DFT results

r2SCAN with spin–orbit coupling run on YFe2AlC (yttrium iron aluminum carbide) in Cmcm, no. 63 finished: magnetocrystalline anisotropy constant = 0.40 MJ/m³, anisotropy energy E_ani = 0.090 meV per magnetic atom
r2SCAN with spin–orbit coupling run on rubidium manganese tribromide (RbMnBr3) in P63/mmc, no. 194 finished: magnetocrystalline anisotropy constant = -0.077 MJ/m³, anisotropy energy E_ani = -0.073 meV per magnetic atom
r2SCAN with spin–orbit coupling run on V-Cr-Pt compound V4Cr3Pt in P4/mmm, no. 123 finished: magnetocrystalline anisotropy constant = -0.62 MJ/m³, anisotropy energy E_ani = -0.058 meV per magnetic atom
r2SCAN with spin–orbit coupling run on W-Cr-Co compound WCrCo2 in P4/mmm, no. 123 finished: magnetocrystalline anisotropy constant = -0.45 MJ/m³, anisotropy energy E_ani = -0.13 meV per magnetic atom
r2SCAN with spin–orbit coupling run on V-Rh-Pt compound VRh2Pt3 in Fddd, no. 70 finished: magnetocrystalline anisotropy constant = 0.49 MJ/m³
r2SCAN with spin–orbit coupling run on Hf-Fe compound HfFe in Pm-3m, no. 221 finished: magnetocrystalline anisotropy constant = 1.29 MJ/m³, anisotropy energy E_ani = 0.25 meV per magnetic atom
r2SCAN with spin–orbit coupling run on Y2CoZnC (yttrium cobalt zinc carbide) in P4/mmm, no. 123 finished: magnetocrystalline anisotropy constant = 0.26 MJ/m³, anisotropy energy E_ani = 0.15 meV per magnetic atom
r2SCAN with spin–orbit coupling run on MnCoGe (manganese cobalt germanide) in P3m1, no. 156 finished: magnetocrystalline anisotropy constant = 0.19 MJ/m³, anisotropy energy E_ani = 0.023 meV per magnetic atom